Formula  Space group  System  Method  Remark  Result
clean (-111) face of ZrO2 in the monoclinic phase  -  surface Zr atom (bonded to 6 O, and to O of the adsorbate; 1.3 Å below the adsorbate-free surface's top heavy atom; one of 2 alike) beside reacted HCOOH (split into CHO2 (on Zr) and H (on O)), at a coverage of 0.75/nm²  r2SCAN ΔSCF on r2SCAN+rVV10 geometries  its lab check passed, but had no case like this; its calibration, in a metal, may not carry over; other products may be lower; less sure for a transition metal in a compound  core-level Zr 3d5/2 binding energy (from the vacuum level of the adsorbate-free surface, calibrated to one measured line) 186.81 eV
SF6/NiAl(110) adsorption system with a bare substrate  -  1.08 intact molecules per nm²  r2SCAN+rVV10  at best metastable, as a reacted form is lower in r2SCAN+rVV10  deformation energy of the surface 0.00 eV; deformation energy of the adsorbate 0.00 eV; interaction energy of the deformed adsorbate and surface -0.21 eV; nonlocal dispersion term of the adsorption energy -0.17 eV
amorphous InGaZnO4  -  In atom (neighbours O at 2.16, 2.18, 2.23 and 2.24 Å; H at 1.85 Å; nearest metal Ga at 3.16 Å; 1.85 Å from the defect) at interstitial H (charge -1; as H on metal; nearest metals In at 1.8 Å, In at 1.9 Å, Ga at 3.1 Å, Ga at 3.2 Å and Zn at 3.4 Å)  LAK on r2SCAN geometries  such values missed their lab check, which had only other elements; a learned potential made the glass; usually not the lowest form at this charge; includes a lasting rearrangement of the glass  quadrupole coupling C_Q of ¹¹⁵In -158 MHz; field-gradient asymmetry η 0.26
clean Ru(0001) surface  -  O atom (bonded to C, and to Ru of the surface; one of 3 alike) of intact adsorbed tricarbonyl(1,3-cyclohexadiene)ruthenium, at a coverage of 0.99/nm²  RPBE ΔSCF on r2SCAN+rVV10 geometries  not checked against measurements; at best metastable, as a reacted form is lower  core-level O 1s binding-energy shift (relative to O bonded to C in gaseous Ru(chd)(CO)3, after adding the adsorbate-free surface's work function) -3.24 eV
gas-phase oxidative addition Ir(acac)(cod) + HCl → IrH(acac)(cod)Cl  -  acac: acetylacetonate, cod: 1,5-cyclooctadiene  transition-state theory with Eckart tunneling on r2SCAN-D4//ωB97X-D3(BJ)  the same calculation in ωB97M-V missed its lab check on rates; may be far slower at low pressure  log10 of the rate constant in cm³ molecule⁻¹ s⁻¹ (100 °C, high-pressure limit) -15.2; log10 of the rate constant in cm³ molecule⁻¹ s⁻¹ (200 °C, high-pressure limit) -14.8; log10 of the rate constant in cm³ molecule⁻¹ s⁻¹ (300 °C, high-pressure limit) -14.6; log10 of the rate constant in cm³ molecule⁻¹ s⁻¹ (400 °C, high-pressure limit) -14.4
Cr(C6H6)2 (solid)  -  molecular crystal, space group Pa-3, 4 formula units per primitive cell  r2SCAN-D4//rev-vdW-DF2  the same calculation in rev-vdW-DF2 missed its lab check on differences between like compounds  static sublimation energy (no vibrations) 87.3 kJ/mol; sublimation enthalpy at 298 K 82.5 kJ/mol; D4 dispersion part of the static sublimation energy 54.8 kJ/mol
Si  -  complex of a H interstitial defect and substitutional Zn, charge state 0, total spin 1/2, approximate point group C1  PBEsol on HSE06 geometries  probably depends on the cell's size  net spin on all the H atoms 0.01 electrons; net spin on all the Si atoms 0.92 electrons; net spin on all the Zn atoms 0.07 electrons
amorphous In-Ga-Zn-O (In:Ga:Zn = 3:1:2)  -  O atom (bonded to 3 In and 1 Zn; 3.76 Å from the defect) at an O vacancy holding two H (charge +2; as one H on metal and a hydroxyl; the missing O was bonded to 2 In and 1 Ga; nearest metals In at 2.1 Å, In at 2.4 Å, Ga at 2.4 Å, Ga at 3.2 Å and Zn at 3.5 Å)  LAK on r2SCAN geometries  such values missed their lab check; a learned potential made the glass  quadrupole coupling C_Q of ¹⁷O -1.44 MHz
N + I system (two neutral atoms in free space)  -  lowest-energy state found, with respect to the isolated atoms  scalar-relativistic MP2  not checked against measurements  interaction energy (1.3 Å apart) 13.50 eV; interaction energy (1.4 Å apart) 6.756 eV; interaction energy (1.5 Å apart) 2.747 eV; interaction energy (1.6 Å apart) 0.451 eV; interaction energy (1.8 Å apart) -1.414 eV; interaction energy (2 Å apart) -1.611 eV
MgPd5P  P4/mmm  after r2SCAN structural relaxation  r2SCAN meta-GGA  -  product ρλ of resistivity and mean free path (constant mean free path, along a) 21.7 ×10⁻¹⁶ Ω m²; product ρλ of resistivity and mean free path (constant mean free path, along c) 13.9 ×10⁻¹⁶ Ω m²; product ρλ of resistivity and mean free path (constant mean free path, from the conductivity's mean over directions) 18.3 ×10⁻¹⁶ Ω m²
the reaction SiI2OC(CH3)(CHC(CH3)(O))* → SiIOC(CH3)(CHC(CH3)(O))* + I* on Ru/Si-terminated CsCl-type RuSi(110)  -  -  harmonic transition-state theory on optB88-vdW//rev-vdW-DF2  the same calculation in rev-vdW-DF2 missed its lab check on barriers  log10 of the forward rate constant in s⁻¹ (200 °C) 10.5; log10 of the forward rate constant in s⁻¹ (300 °C) 10.7; log10 of the forward rate constant in s⁻¹ (400 °C) 10.9; log10 of the backward rate constant in s⁻¹ (300 °C, per site at unit coverages) 9.5
bixbyite In2O3  -  vacancy on the In sublattice, 6-fold O-coordinated In site, mean distance 2.19 Å, total magnetic moment 0 μB for q = -1 and 1 μB for q = -2, metastable configuration for q = -1  HSE06 hybrid DFT  one charge is never the lowest (negative U); a lower electronic state was found; the carrier changes its orbital on the way; the host also self-traps holes; such barriers missed their lab check, and real ones can be far lower  classical capture barrier from the configuration-coordinate curves (hole capture at charge -2) 0.10 eV; Marcus capture barrier (hole capture at charge -2) 0.09 eV
beta-Si3N4  -  Zr on the Si site, charge -1, spin 1/2, about Cs symmetry, nucleus: Si with 4 N at 1.65 to 1.75 Å, 3.06 Å from the atom with the most spin, mean of 2 alike  r2SCAN on HSE06 geometries  -  net spin on the atom (in its Voronoi cell) 0.013 electrons
H + Pb system (two neutral atoms in free space)  -  lowest state found, positive when the dipole vector (− to +) points toward Pb  scalar-relativistic r2SCAN  -  dipole moment (0.07 Å apart) 0.01 D; dipole moment (0.1 Å apart) 0.02 D; dipole moment (0.125 Å apart) 0.04 D; dipole moment (0.15 Å apart) 0.04 D; dipole moment (0.2 Å apart) 0.03 D; dipole moment (0.25 Å apart) 0.00 D
amorphous In-Ga-Zn oxide (In:Ga:Zn = 1:3:2)  -  O atom (bonded to 1 In and 2 Ga at 1.86 to 2.15 Å), defect-free, quenched sample 1  HSE06 on r2SCAN geometries  such values missed their lab check; a learned potential made the glass  quadrupole coupling C_Q of ¹⁷O 6.01 MHz
gaseous IF4⁺  -  singlet, cation of: iodine tetrafluoride  ωB97X-D3(BJ)  -  zero-point energy 0.270 eV; lowest harmonic wavenumber 129 cm-1; highest harmonic wavenumber 778 cm-1
dissociation of MnBr3⁻ into MnBr2⁻ and Br in the gas phase  -  -  ωB97M-V//ωB97X-D3(BJ)  not checked against measurements  dissociation energy at 0 K 4.13 eV
clean Cu(111) surface  -  C atom (bonded to 3 H and C) of intact adsorbed BuNH2, at a coverage of 1.14/nm²  r2SCAN on r2SCAN+rVV10 geometries  the hole is probably overscreened in this small cell  Bader charge of C (with the core hole, counting its charge) -1.10 e; adsorbate's gain of Bader electrons with the core hole (which overstates the charge transfer) 0.34
the Rh-rich antiphase boundary on (1 1 1) with displacement vector 1/2[1 -1 1] in CsCl-type RhAl  -  -  r2SCAN meta-GGA  not checked against measurements  antiphase boundary energy (at the chemical potential of elemental Al) 3.183 J/m²
bare Ir(111) following bromine adsorption, 7.9 × 10¹⁴ cm⁻² Br added  -  reaction Br(g) → Br(surface), 0.76 nm² surface cell  RPBE//r2SCAN+rVV10  r2SCAN+rVV10 missed its lab check  mean reaction energy (from zero up to this coverage) -1.99 eV
the reaction Al(CH3CH(CH2)CH3)2Br* → Al(CH3CH(CH2)CH3)2* + Br* on Al-terminated Al3Ta(110)  -  -  rev-vdW-DF2  this method puts whole depositions too far uphill  reaction energy (each species adsorbed separately) 0.25 eV
bare rutile SnO2(110)  -  Cl atom (bonded to Sn of the surface) of the adsorbed product of the step MoO2Cl2 → MoO2Cl* + Cl*, coverage 0.78 per nm²  r2SCAN+rVV10  the product may have lower forms  bond length Cl-Sn (to the surface) 2.35 Å; height above the adsorbate-free surface's top heavy atom 1.0 Å
an N dangling bond (backed by two Si) near the interface of nitrided SiO2 on Si0.75Ge0.25(110) strained to Si  -  0.2 Å into the Si0.75Ge0.25 from interface 2, Fermi level at the VBM of Si0.75Ge0.25, against H2 molecules  HISS  one site in one model; not checked against measurements  formation energy from the H-passivated site (charge -1) 2.63 eV
Si0.5Ge0.5(100)-(2×1), with one H on each dimer atom  -  O atom (in C2H5O2; bonded to H and C) of reacted acetic acid (turned into C2H5O2 (with H from the slab, on Si)), coverage 0.82 per nm²  r2SCAN ΔSCF on r2SCAN+rVV10 geometries  not checked against measurements; one random arrangement of the alloy; other products may be lower  core-level O 1s binding-energy shift (relative to O bonded to H and C in gaseous AcOH) -2.48 eV; initial-state part of the O 1s shift (relative to O bonded to H and C in gaseous AcOH) -0.56 eV; final-state (screening) part of the O 1s shift (relative to O bonded to H and C in gaseous AcOH) -1.92 eV